First-principles data

r²SCAN+U gives Cr₄O₁₁ in C2/m a formation energy from the elements of -1.59 eV per atom.
r²SCAN gives Hf4GaP in P4/mcc a formation energy from the elements of -0.79 eV per atom.
GGA-PBE predicts that Si₂As₄O₉F₂ in C2 has a formation energy from the elements of -1.88 eV per atom.
r²SCAN gives CsPtBr₃ in Pm3̄m a formation energy from the elements of -0.96 eV per atom.
r²SCAN gives MnOs₃ in Pmma a formation energy from the elements of -0.01 eV per atom.
r²SCAN predicts that PdTl in Pmmm (spin polarisation off) has a formation energy from the elements of 0.05 eV per atom.
r²SCAN gives Co₃Be₂P in P3̄m1 a formation energy from the elements of -0.39 eV per atom.
r²SCAN+rVV10 gives La₃Ge₅ in Fdd2 a formation energy from the elements of -0.88 eV per atom.
HSE predicts that LuInO₃ in R3c has a formation energy from the elements of -2.61 eV per atom.
GGA-PBE predicts that Hf₃Ge₂B₄ in P3̄m1 has a formation energy from the elements of -0.71 eV per atom.
r²SCAN+U gives Mn4VO5 in Immm a formation energy from the elements of -2.00 eV per atom.
HSE gives CsSbF₆ in F4̄3m a formation energy from the elements of -2.65 eV per atom.
r²SCAN+rVV10 gives Sc₂CF₂ in Cmce a formation energy from the elements of -2.71 eV per atom.
GGA-PBE predicts that NbCoGe in Pnma has a formation energy from the elements of -0.47 eV per atom.
r²SCAN+D4 gives HfTi₄Te₁₀ in P3̄m1 a formation energy from the elements of -0.86 eV per atom.
r²SCAN predicts that Ba₂Rh₂Ir₂B in Imm2 has a formation energy from the elements of -0.32 eV per atom.